Calculations on Sn substituting for Al (site 4 of 6) in GaAl3As4 (space group R3m) (1 in 18) with LDA (remark: doubtful) yield a net spin magnetic moment per cell of 0.371 μB and a maximum atom-resolved spin moment of 0.065 μB. Calculations on a neutral palladium vacancy (site 4 of 4) in Ni2Pd9Te (space group P4/mmm) (24-site supercell) with HSE12 (remark: doubtful) yield a net spin magnetic moment per cell of 10.28 μB. With r2SCAN+D3(BJ), we obtain for a neutral nitrogen vacancy (site 1 of 3) in VS2N3Br2 (space group P-1) (32-site supercell) an average displacement of first-nearest-neighbor atoms away from the defect site of -0.308 Å and a max. displacement of host atoms of 0.609 Å. With r2SCAN, we obtain for a neutral palladium-on-gold antisite defect in ZnAu4PdMg2 (space group P4/mmm) (32-site supercell) a D(E) averaged from about 0.4 eV below to about 0.4 eV above EF of 0.296 states/eV per atom. With HSE06, we obtain for a neutral gallium vacancy (12-fold site) in Ga5Rh2 (space group P-1) (28-atom host supercell, Rh-rich regime) (remark: doubtful: it includes the strain energy of another functional's geometry) a defect formation energy of 0.40 eV. With mTASK, we obtain for ZnCsBr3(001) surface (space group C2/m) (11.6 Å thick) (remark: doubtful: the result may have an error that comes from the set-up or the analysis) a computed electronic band gap of 6.59 eV. Calculations on a neutral sulfur vacancy (site 1 of 3) in BiCaBS4 (space group P-1) (28-site supercell) with r2SCAN+D3(BJ) yield an average displacement of first-nearest-neighbor atoms away from the defect site of -0.035 Å and a max. displacement of host atoms of 0.886 Å. Calculations on a tungsten substitutional on tantalum in CoTaSi (space group F-43m) (substituted fraction x = 1/8) with r2SCAN yield a computed largest energy gap near the Fermi level of 1.238 eV and a computed occupied-unoccupied gap of 0.000 eV. Calculations on CrMgF6 (space group R-3) with r2SCAN+rVV10 yield a maximum atom-resolved spin moment of 1.728 μB. With HSE06, we obtain for Mn4WNb5(101) surface (space group P4/mmm) (12.0 Å thick) an electron work function of 4.05 eV. With SCAN+rVV10, we obtain for a freestanding sheet of ThCaBr6 (space group Pmma) (2 layers thick) (remark: doubtful: the cell may not be fully relaxed) an IP of 6.79 eV. Calculations on the (010) surface of Hf3Se4 (space group C2/m) (8.9 Å film) with SCAN+rVV10 yield an electron work function of 4.00 eV.